r2SCAN+rVV10 predicts that a shorted capacitor of tetragonal (P4mm) PbTiO3 (001) between Al(001) electrodes (16 cation planes thick, ending in TiO2 below and PbO above, fcc Al strained to fit the film, abrupt single-domain model, polarized toward the top interface, at the interface that the polarization points away from) (remark: not checked against measurements) has an areal density of O(film)–Al(electrode) contacts of 13.3 per nm², a minimum distance between O in the film and Al in the electrode of 1.84 Å, an average contact length d$_{avg}$ from oxygen in the film to aluminum in the electrode of 1.84 Å, an areal density of Ti(film)–Al(electrode) contacts of 26.6 per nm², a minimum distance between Ti in the film and Al in the electrode of 3.00 Å and an average contact length d$_{avg}$ from titanium in the film to aluminum in the electrode of 3.00 Å.

ωB97M-V//r2SCAN+rVV10 predicts that the reaction Ge* + 2 AlCl3(g) → [2 Al in Ge's place, with 2 Cl adsorbed]* + GeCl4(g) at a top Ge atom (originally bonded to 5 O) on bare rutile GeO2(110) (1.43 nm² cell) (remark: not checked against measurements; sensitive to the slab's thickness; the new atom lies far from the old one's site) has a ΔE$_{conv}$ of -4.98 eV.

HSE06 predicts that the Si-vacancy pair (Si$_{Ga}$–V$_{Ga}$) in zincblende gallium phosphide (charge -1, spin 1/2, about C1 symmetry, nucleus: P with 4 Ga at 2.36 to 2.40 Å, 3.84 Å from the atom with the most spin) (remark: the isotropic part lacks core polarization) has a ³¹P A-tensor principal component of least magnitude of 25.0 MHz, an intermediate-magnitude principal value of the ³¹P hyperfine tensor of 26.1 MHz and a ³¹P principal hyperfine coupling constant (largest in magnitude) of 77.1 MHz.

r2SCAN+rVV10//rev-vdW-DF2 gives cyclo[CH$_2$CH$_2$CHCHCH$_2$CHCHCH]* → cyclo[CCH$_2$CH$_2$CHCHCHCH$_2$CH]* + H* on Ir(100) (remark: not checked against measurements) a reaction energy relative to isolated adsorbed species, without coadsorbate interactions of -0.22 eV.

rev-vdW-DF2 gives the reaction Al(CH3)2Cl* → Al(CH3)Cl* + CH3* on Al/Sc-terminated Al3Sc(111) precovered with 4.3 N(CH3)2 per nm² (1.16 nm² cell) (remark: the saddle has no imaginary mode on a rigid slab; the layer rearranges into a higher form than its reference, and a lower one may exist) a TS Al···C distance (bond cleavage) of 2.77 Å, a net atomic Bader charges summed over the adsorbate in the transition state of -0.59 e and a zero-point energy correction to the forward activation energy of 0.01 eV.

HISS gives oxygen vacancy with incorporated fluorine near the interface between amorphous La$_2$O$_3$ and the amorphous SiO$_2$ beneath it (0.3 Å into the a-SiO$_2$ from interface 1) (remark: one site in one model; not checked against measurements) a binding energy of F relative to a free F atom (positive if bound), charge state +1 before and after binding of 7.19 eV, a binding energy of F relative to a free F atom (positive if bound), charge state 0 before and after binding of 4.78 eV, a binding energy with respect to atomic F (positive = exothermic binding) at E$_F$ = E$_V$ of amorphous La$_2$O$_3$ of 4.01 eV and an energy required to remove the F atom to a free atom, with the Fermi level at midgap of amorphous La$_2$O$_3$ of 6.69 eV.

HSE06 on r2SCAN geometries predicts that an O atom (bonded to 3 In and 1 Zn; 2.76 Å from the defect) at an O vacancy holding one H (charge -1; as H on metal; the missing O was bonded to 1 In, 1 Ga and 2 Zn; nearest metals Ga at 2.0 Å, Zn at 2.1 Å, Zn at 2.1 Å, In at 2.5 Å and Ga at 3.3 Å) in a-InGaZnO (In:Ga:Zn = 3:1:2) (remark: such values missed their lab check; a learned potential made the glass; it may ionize in a larger cell; metals trap two of the electrons, and in HSE06 such forms are almost never as stable as charge +1) has a C_Q(¹⁷O) of -2.53 MHz.

RPBE//r2SCAN+rVV10 gives the reaction O-H* + MgCp2 → O-Mg(C5H5)* + CpH (first ligand exchange) on hydroxylated monoclinic ZrO$_2$(-111) with 2.3 singly coordinated (terminal) OH, 2.3 bridging OH and 2.3 H$_2$O per nm² (A = 1.33 nm² per surface cell) (remark: not checked against measurements) a reaction energy ΔE, separated reactants → separated products of -0.59 eV, a ΔE$_{rxn}$ from the separated reactants to the adsorbed products, prior to desorption of -0.30 eV and a product desorption energy of -0.29 eV.

HSE06 predicts that a Sn-site vacancy in rutile tin dioxide (spin magnetic moments of 1 and 2 μB in charge states -1 and -2, respectively, metastable in charge state -1) (remark: may be a broken-symmetry spin state; one charge is never the lowest (negative U); the carrier changes its orbital on the way; from an extrapolated curve; such barriers missed their lab check, and real ones can be far lower) has a classical barrier for hole capture at charge state -2 (configuration-coordinate diagram) of 0.13 eV.

r2SCAN on HSE06 geometries gives the C-Hf pair (C$_{N}$–Hf$_{Al}$) in wurtzite aluminum nitride (P6$_3$mc) (charge -1, spin 1/2, about Cs symmetry, nucleus: Al with 4 N at 1.85 to 1.90 Å, 3.2 Å from the atom with the most spin, mean of 2 alike) (remark: the isotropic part lacks core polarization) a ²⁷Al Fermi contact coupling A$_{iso}$ of 22.4 MHz and a ²⁷Al dipolar hyperfine coupling b (A$_∥$ = a$_{iso}$ + 2b) of 1.10 MHz.

r2SCAN gives Pd at the Σ9 (221)[1-10] symmetric tilt grain boundary in bcc Mo (most stable site, one solute atom per 0.89 nm²) a d$_{min}$(Pd-Mo) at the Pd solute of 2.46 Å, a Bader charge of solute Pd of -1.06 e and a V$_{Voronoi}$ of the Pd solute of 15.0 Å3.

r2SCAN predicts that a Zr substitutional on Ta in tantalum nitride (Ta$_4$N$_3$) (I4/mmm) (vacancy-ordered rock-salt structure, lowest-energy inequivalent site) (remark: not checked against measurements; the ideal crystal is unstable in this method) has a solution energy of Zr relative to bulk Zr and bulk Ta of -1.34 eV.

TASK on r2SCAN geometries gives R-3c α-Ga$_2$O$_3$ with 1.56% Hf_Ga (Hf concentration 6.5×10²⁰ cm⁻³) (neutral dopants in a periodic supercell, undoped r2SCAN lattice parameters, without SOC) (remark: the same calculation in HSE06 missed its lab check) a computed ΔE$_g$ (undoped host, same electron density, jellium background) of -0.018 eV, a m*$_{opt}$ (undoped host + jellium, same electron concentration) of 0.387 mₑ and an intraband plasma frequency of the pure host at equal electron doping with a homogeneous neutralizing background of 1.52 eV.

r2SCAN predicts that an O atom (bonded to 1 Ga and 3 Zn; 3.04 Å from the defect) at interstitial H (charge -1; as H on metal; nearest metals Zn at 1.7 Å, Zn at 1.9 Å, Zn at 2.0 Å, Zn at 3.1 Å and Zn at 3.4 Å) in amorphous In-Ga-Zn oxide (In:Ga:Zn = 1:3:6) (remark: such values missed their lab check; a learned potential made the glass; usually not the lowest form at this charge; includes a lasting rearrangement of the glass; the sign means little, as η is near 1) has a C_Q(¹⁷O) of -2.02 MHz and a η (EFG) of 0.98.

PBEsol predicts that diffusion of the pair of substitutional S and a vacancy on Ni sites along the (110) twin boundary in MnP-type NiSi (remark: not checked against measurements) has a segregation energy referenced to the identical defect in bulk NiSi (negative values favor segregation) of -0.85 eV.

binary-encounter-Bethe (BEB) theory on Hartree-Fock orbitals with an ωB97M-V threshold predicts that gaseous La(NCO)3 (name: tris(isocyanato)lanthanum) (remark: not checked against measurements) has a k$_{iz}$ (Maxwellian, T$_e$ = 2 eV) of 2.4e-16 m³/s, a k$_{iz}$ (Maxwellian, T$_e$ = 3 eV) of 2.2e-15 m³/s, a k$_{iz}$ (Maxwellian, T$_e$ = 5 eV) of 1.6e-14 m³/s and a k$_{iz}$ (Maxwellian, T$_e$ = 10 eV) of 9.4e-14 m³/s.

PBEsol on r2SCAN geometries gives a Ta substitutional on Pt in platinum dialuminide (Fm-3m) (remark: not checked against measurements) a solution energy of Ta relative to bulk Ta and bulk Pt of 5.03 eV.

LDA predicts that AbC BaC-stacked PtSSe on PtS$_2$, with PtSSe ordered Se-Pt-S from the bottom (stacking sequence read from the bottom up, capital letters denote anions, lattice-matched by strain) (remark: not checked against measurements) has an energy measured from that of the AbC AcB stacking sequence of 19.51 meV per unit cell, a vdW gap d$_{vdW}$ (atomic plane to atomic plane) of 2.739 Å, a Δφ (electrostatic potential in vacuum, above minus below) of -589.3 mV, an ω$_{shear}$ (rigid layers) of 19.9 cm-1 and an interlayer breathing frequency ω$_{LB}$ in the rigid-layer model of 30.9 cm-1.

rev-vdW-DF2 gives H atom on hexafluoroacetylacetonate-precovered Rh(111), 1.3 hfac per nm² (1.57 nm² cell, hfac: hexafluoroacetylacetonate) a shortest adsorbate-to-substrate H–Rh bond distance of 1.85 Å.

r2SCAN gives Zn$_2$SnO$_4$ (P$_{4122}$) with 12.5% of the Sn sites occupied by Sb (1.5×10²¹ cm⁻³) (host at its undoped r2SCAN lattice constants, with an ordered array of neutral impurities) (remark: not checked against measurements) an average linear lattice strain if the cell were allowed to relax of 0.228 %, a strain along the c axis if the cell were allowed to relax of 0.194 %, a lattice strain perpendicular to the c axis upon cell relaxation of 0.245 %, a fractional lattice constant change divided by dopant number density of 1.48 Å3 and a computed ΔE$_g$ from dopant-induced strain only of -0.027 eV.

LDA + Kubo-Greenwood on PBEsol geometries predicts that randomly placed Si vacancies in TiSi (Pnma) (3.1 per 100 lattice sites, or 6% of the Si sites, begun with parallel moments, atoms at rest, averaged over directions, two spin channels in parallel) (remark: spin mixing could raise it; may be somewhat high, as the method gives the perfect crystal a resistivity too; the host has few or slow carriers, so it may be off severalfold; relaxed without spin) has a ρ$_0$ of 141 uOhm cm and a residual resistivity per unit defect concentration of 45 μΩ cm per % of sites.

r2SCAN gives a Ga atom (bonded to 4 O; 3.26 Å from the defect) at an O vacancy (charge 0; the missing O was bonded to 1 In and 2 Ga; nearest metals Ga at 1.6 Å, Ga at 1.6 Å, In at 2.9 Å, Ga at 3.1 Å and Zn at 3.1 Å) in a-InGaZnO (In:Ga:Zn = 1:2:1) (remark: not checked against measurements; a learned potential made the glass; with the core hole its sign may differ) a Ga 1s binding energy shift without final-state effects, relative to the Ga average in the defect-free film of 0.62 eV and an initial-state Ga 1s core-level binding energy shift relative to the same atom in the defect-free structure of 0.01 eV.

ωB97X-D3(BJ) predicts that the homogeneous gas-phase protolytic reaction between PtCl2(CO)2 and CH3CH2OH producing Pt(CH3CH2O)Cl(CO)2 and HCl has a length of the newly formed Pt–O bond in the first product of 1.96 Å, a Pt–O Mayer bond order in the first product (new bond) of 0.74, a q$_{Hirshfeld}$(Pt) in product 1 of 0.37 e, a H-Cl distance (new bond, second product) of 1.28 Å and a MBO of the newly formed H–Cl bond in product 2 of 0.99.

r2SCAN + T-matrix and Boltzmann transport predicts that a Ni substitutional in α-germanium (neutral charge state) (remark: this method missed its lab check; rough, as its electronic state depends on the k-points) has a defect concentration n$_d$ that lowers κ$_L$ by 10% at 300 K of 8.5e+17 per cm³ and a defect concentration n$_d$ that lowers κ$_L$ by 50% at 300 K of 3.6e+19 per cm³.

DD-r2SCAN gives Cr on B's site in BN (F-43m) (net spin 2 μB at charge +1 and 3 μB at charge 0) (remark: such values missed their lab check) an emission FWHM at 0 K for electron capture in charge state +1 of 0.54 eV and a PL FWHM (0 K, hole capture, initial charge 0) of 0.57 eV.

transition-state theory on HSE06-D3(BJ)//r2SCAN+rVV10 gives the reaction O-Ni(C5H5)* + NH3 → O-Ni(NH2)* + CpH (co-reactant's ligand exchange; following O-H* + NiCp2 → O-Ni(C5H5)* + CpH; the grafted Ni is bonded to one O of the surface) on α-cristobalite SiO2(101) with 4.9 single silanols per nm² (1.63 nm² cell) (remark: r2SCAN+rVV10 missed its lab check on barriers; the products lie above the transition state) a log₁₀ of the rate of crossing the barrier from the gas, per free site, in s⁻¹, at p = 1 Torr and T = 200 °C of -9.3, a log₁₀ of the rate of crossing the barrier from the gas, per free site, in s⁻¹, at p = 1 Torr and T = 300 °C of -7.3, a log₁₀ of the rate of crossing the barrier from the gas, per free site, in s⁻¹, at p = 1 Torr and T = 400 °C of -5.9, a log10[k(100 °C)/s⁻¹], starting from the adsorbed state of -14.0, a log10[k(200 °C)/s⁻¹], starting from the adsorbed state of -8.4 and a log10[k(300 °C)/s⁻¹], starting from the adsorbed state of -4.7.

r2SCAN+rVV10 gives the reaction Zn-O + NH3 → Zn-NH2 + H-O of one molecule with one Zn-O bond in InGaZnO$_4$ with an amorphous structure (at one 1.97 Å bond picked as typical, with the attacked Zn bonded to 5 O, and the leaving O to 1 Ga, 1 Zn and 1 In at angles of 99° and 126° to the bond, at the transition state) (remark: a learned potential made the glass; other bonds change too; the attacked bond doesn't fully break) a Bader atomic charge Q of the attacked zinc centre of 1.31 e, an atoms-in-molecules (AIM) net charge of the leaving oxygen of -1.30 e, a QTAIM charge of the molecule's N atom of -1.45 e and a Bader charge of the transferred hydrogen of 0.59 e.

r2SCAN gives the H-H pair (H$_{i}$–H$_{i}$) in cubic zinc telluride (charge 0, nearly D2d symmetry, atom: one of the defect's two H, with 1 H as neighbours) a highest local vibrational mode (LVM) frequency with only this atom allowed to move of 3015 cm-1, a single-atom vibrational frequency along the axis of intermediate stiffness with all other atoms frozen of 482 cm-1 and an Einstein wavenumber along the softest principal axis (all other atoms fixed) of 343 cm-1.

PBEsol gives a single Sn atom adsorbed at an A-type, square-microfaceted step of Re(0001) (remark: the same calculation in r2SCAN+rVV10 missed its lab check on metal adatoms) an adsorption energy at the base of the step, with respect to an isolated atom (negative means binding) of -5.536 eV.

r2SCAN with HSE06 band edges gives an Al substitutional on La in cubic lanthanum oxide (Ia-3) (substitutional on Wyckoff letter d (multiplicity 24), surrounded by 6 oxygen atoms averaging 2.45 Å away) (remark: r2SCAN misplaces the host's 4f levels; a charge may not be stable; the host's gap may be too narrow) a charge-state transition level (-1/-2) referenced to the VBM of 4.81 eV and a charge-state transition level (-1/-2) under the CBM of 0.11 eV.

B3LYP-D4/C-PCM predicts that the third transition state in the aqueous cleavage of the Ge-N bond of GeF3-NHGe(OH)3 (a cluster model of the oxidised surface of a nitride of Ge) by HCl (3 further explicit waters, etchant at 1 mol/L, its parts already together, associative path; at this point: Ge-O forms) has a Ge–N(leaving group) distance of 2.017 Å, a modulus of the imaginary frequency ω$_i$ of 61 cm-1, a bond-forming Ge–O distance of 3.186 Å and a ∠(forming bond, bond to LG) of 92 deg.

HSE06 on r2SCAN geometries predicts that an O atom (bonded to 2 In, 1 Ga and 1 Zn; 2.95 Å from the defect) at interstitial H (charge -1; as H on metal; nearest metals Zn at 1.6 Å, In at 2.0 Å, In at 2.7 Å, Ga at 3.1 Å and In at 3.4 Å) in a-InGaZnO (In:Ga:Zn = 3:1:1) (remark: such values missed their lab check; a learned potential made the glass; usually not the lowest form at this charge) has a C_Q(¹⁷O) of 1.73 MHz.